Simulation summary

| formula | symmetry | method | result |
|---|---|---|---|
| La6AgAu3 | P21/m | DFT (r2SCAN) | bare plasma frequency ω_pl 1.78 eV; RMS Fermi velocity 2.06 ×10⁵ m/s; ρ_0 × λ 35.3 ×10⁻¹⁶ Ω m²; plasma frequency along the direction where it is lowest 1.73 eV; maximum plasma frequency 1.82 eV; resistivity–mean free path product along the best axis 33.1 ×10⁻¹⁶ Ω m² |
| La4Pt2Ag5 | P2/m | DFT (r2SCAN) | bare plasma frequency ω_pl 3.05 eV; RMS Fermi velocity 3.72 ×10⁵ m/s; ρ_0 × λ 21.3 ×10⁻¹⁶ Ω m²; plasma frequency along the direction where it is lowest 2.72 eV; maximum plasma frequency 3.25 eV; resistivity–mean free path product along the best axis 19.2 ×10⁻¹⁶ Ω m² |
| Y₅In | Cmmm, No. 65 | DFT (r2SCAN) | bare plasma frequency ω_pl 1.87 eV; RMS Fermi velocity 1.98 ×10⁵ m/s; ρ_0 × λ 30.2 ×10⁻¹⁶ Ω m²; plasma frequency along the direction where it is lowest 1.65 eV; maximum plasma frequency 2.08 eV; resistivity–mean free path product along the best axis 24.9 ×10⁻¹⁶ Ω m² |
| SrZn₃Al₂ | P6/mmm, No. 191 | DFT (r2SCAN) | bare plasma frequency ω_pl 5.30 eV; RMS Fermi velocity 8.52 ×10⁵ m/s; ρ_0 × λ 15.7 ×10⁻¹⁶ Ω m²; plasma frequency along the direction where it is lowest 5.20 eV; maximum plasma frequency 5.48 eV; resistivity–mean free path product along the best axis 15.4 ×10⁻¹⁶ Ω m² |
| ZnGe2As3 | Cc | DFT (r2SCAN) | bare plasma frequency ω_pl 2.62 eV; RMS Fermi velocity 4.35 ×10⁵ m/s; ρ_0 × λ 33.3 ×10⁻¹⁶ Ω m²; plasma frequency along the direction where it is lowest 1.74 eV; maximum plasma frequency 3.50 eV; resistivity–mean free path product along the best axis 20.1 ×10⁻¹⁶ Ω m² |
| YAuZn₂ | Cmcm, No. 63 | DFT (r2SCAN) | bare plasma frequency ω_pl 4.67 eV; RMS Fermi velocity 5.15 ×10⁵ m/s; ρ_0 × λ 12.7 ×10⁻¹⁶ Ω m²; plasma frequency along the direction where it is lowest 4.34 eV; maximum plasma frequency 5.11 eV; resistivity–mean free path product along the best axis 11.2 ×10⁻¹⁶ Ω m² |
| Er₂Al₃Ge₄ | Cmce, No. 64 | DFT (r2SCAN) | bare plasma frequency ω_pl 3.69 eV; RMS Fermi velocity 6.60 ×10⁵ m/s; ρ_0 × λ 27.3 ×10⁻¹⁶ Ω m²; plasma frequency along the direction where it is lowest 1.82 eV; maximum plasma frequency 5.28 eV; resistivity–mean free path product along the best axis 16.7 ×10⁻¹⁶ Ω m² |
| TiRuIrIn | F4̄3m, No. 216 | DFT (r2SCAN) | bare plasma frequency ω_pl 0.97 eV; RMS Fermi velocity 2.96 ×10⁵ m/s; ρ_0 × λ 182 ×10⁻¹⁶ Ω m² |
| TiRhIr₄ | Cmmm, No. 65 | DFT (r2SCAN) | bare plasma frequency ω_pl 5.44 eV; RMS Fermi velocity 4.32 ×10⁵ m/s; ρ_0 × λ 8.06 ×10⁻¹⁶ Ω m²; plasma frequency along the direction where it is lowest 3.99 eV; maximum plasma frequency 6.15 eV; resistivity–mean free path product along the best axis 6.62 ×10⁻¹⁶ Ω m² |
| HfCoPdAl | F-43m | DFT (r2SCAN) | bare plasma frequency ω_pl 2.87 eV; RMS Fermi velocity 3.69 ×10⁵ m/s; ρ_0 × λ 24.4 ×10⁻¹⁶ Ω m² |
| CrIr₂Al₈ | Immm, No. 71 | DFT (r2SCAN) | bare plasma frequency ω_pl 2.63 eV; RMS Fermi velocity 5.92 ×10⁵ m/s; ρ_0 × λ 44.2 ×10⁻¹⁶ Ω m²; plasma frequency along the direction where it is lowest 0.96 eV; maximum plasma frequency 4.19 eV; resistivity–mean free path product along the best axis 18.1 ×10⁻¹⁶ Ω m² |
| Cu₆Zn₅Al | Cmmm, No. 65 | DFT (r2SCAN) | bare plasma frequency ω_pl 8.66 eV; RMS Fermi velocity 12.8 ×10⁵ m/s; ρ_0 × λ 8.56 ×10⁻¹⁶ Ω m²; plasma frequency along the direction where it is lowest 8.46 eV; maximum plasma frequency 8.92 eV; resistivity–mean free path product along the best axis 8.07 ×10⁻¹⁶ Ω m² |
| Y₂PdZn₁₆ | R3m, No. 160 | DFT (r2SCAN) | bare plasma frequency ω_pl 3.70 eV; RMS Fermi velocity 4.83 ×10⁵ m/s; ρ_0 × λ 19.0 ×10⁻¹⁶ Ω m²; plasma frequency along the direction where it is lowest 3.52 eV; maximum plasma frequency 4.05 eV; resistivity–mean free path product along the best axis 16.1 ×10⁻¹⁶ Ω m² |
| Mn5Co6Ge | Immm | DFT (r2SCAN) | bare plasma frequency ω_pl 2.70 eV; RMS Fermi velocity 2.42 ×10⁵ m/s; ρ_0 × λ 18.8 ×10⁻¹⁶ Ω m²; plasma frequency along the direction where it is lowest 2.50 eV; maximum plasma frequency 2.88 eV; resistivity–mean free path product along the best axis 17.5 ×10⁻¹⁶ Ω m² |
| Ca3Pt3Si | C2/m | DFT (r2SCAN) | bare plasma frequency ω_pl 3.35 eV; RMS Fermi velocity 4.93 ×10⁵ m/s; ρ_0 × λ 23.7 ×10⁻¹⁶ Ω m²; plasma frequency along the direction where it is lowest 2.27 eV; maximum plasma frequency 4.09 eV; resistivity–mean free path product along the best axis 17.2 ×10⁻¹⁶ Ω m² |
| NdTe₃ | Cmcm, No. 63 | r2SCAN+rVV10 | bare plasma frequency ω_pl 5.88 eV; RMS Fermi velocity 14.6 ×10⁵ m/s; ρ_0 × λ 21.2 ×10⁻¹⁶ Ω m²; plasma frequency along the direction where it is lowest 0.58 eV; maximum plasma frequency 7.28 eV; resistivity–mean free path product along the best axis 13.9 ×10⁻¹⁶ Ω m² |
| ZrPd8In2 | C2/m | DFT (r2SCAN) | bare plasma frequency ω_pl 3.54 eV; RMS Fermi velocity 4.13 ×10⁵ m/s; ρ_0 × λ 17.9 ×10⁻¹⁶ Ω m²; plasma frequency along the direction where it is lowest 3.22 eV; maximum plasma frequency 3.76 eV; resistivity–mean free path product along the best axis 15.8 ×10⁻¹⁶ Ω m² |
| AuIn₃Sn₂S₈ | R3m, No. 160 | DFT (r2SCAN) | bare plasma frequency ω_pl 0.69 eV; RMS Fermi velocity 2.60 ×10⁵ m/s; ρ_0 × λ 285 ×10⁻¹⁶ Ω m²; plasma frequency along the direction where it is lowest 0.42 eV; maximum plasma frequency 0.80 eV; resistivity–mean free path product along the best axis 212 ×10⁻¹⁶ Ω m² |
| La₈CoNiRh₂ | Cmmm, No. 65 | DFT (r2SCAN) | bare plasma frequency ω_pl 2.62 eV; RMS Fermi velocity 3.24 ×10⁵ m/s; ρ_0 × λ 24.7 ×10⁻¹⁶ Ω m²; plasma frequency along the direction where it is lowest 2.29 eV; maximum plasma frequency 2.96 eV; resistivity–mean free path product along the best axis 20.4 ×10⁻¹⁶ Ω m² |
| LaMg₃Ni₂ | C2/m, No. 12 | DFT (r2SCAN) | bare plasma frequency ω_pl 3.53 eV; RMS Fermi velocity 4.33 ×10⁵ m/s; ρ_0 × λ 18.1 ×10⁻¹⁶ Ω m²; plasma frequency along the direction where it is lowest 3.14 eV; maximum plasma frequency 4.11 eV; resistivity–mean free path product along the best axis 13.8 ×10⁻¹⁶ Ω m² |
| Y₃Ga₃Si | Imm2, No. 44 | DFT (r2SCAN) | bare plasma frequency ω_pl 3.21 eV; RMS Fermi velocity 4.48 ×10⁵ m/s; ρ_0 × λ 22.2 ×10⁻¹⁶ Ω m²; plasma frequency along the direction where it is lowest 2.74 eV; maximum plasma frequency 3.87 eV; resistivity–mean free path product along the best axis 15.7 ×10⁻¹⁶ Ω m² |
| Ti₅P₂Te₄ | R3̄m, No. 166 | r2SCAN+rVV10 | bare plasma frequency ω_pl 1.82 eV; RMS Fermi velocity 2.72 ×10⁵ m/s; ρ_0 × λ 46.3 ×10⁻¹⁶ Ω m²; plasma frequency along the direction where it is lowest 1.06 eV; maximum plasma frequency 2.09 eV; resistivity–mean free path product along the best axis 34.4 ×10⁻¹⁶ Ω m² |
| Y₂Cu₆Ga | P3̄m1, No. 164 | DFT (r2SCAN) | bare plasma frequency ω_pl 4.31 eV; RMS Fermi velocity 5.05 ×10⁵ m/s; ρ_0 × λ 15.2 ×10⁻¹⁶ Ω m²; plasma frequency along the direction where it is lowest 4.13 eV; maximum plasma frequency 4.66 eV; resistivity–mean free path product along the best axis 13.7 ×10⁻¹⁶ Ω m² |
| hexagonal diamond Sn | - | DFT (r2SCAN) | bare plasma frequency ω_pl 0.53 eV; RMS Fermi velocity 4.12 ×10⁵ m/s; ρ_0 × λ 827 ×10⁻¹⁶ Ω m²; plasma frequency along the direction where it is lowest 0.30 eV; maximum plasma frequency 0.62 eV; resistivity–mean free path product along the best axis 657 ×10⁻¹⁶ Ω m² |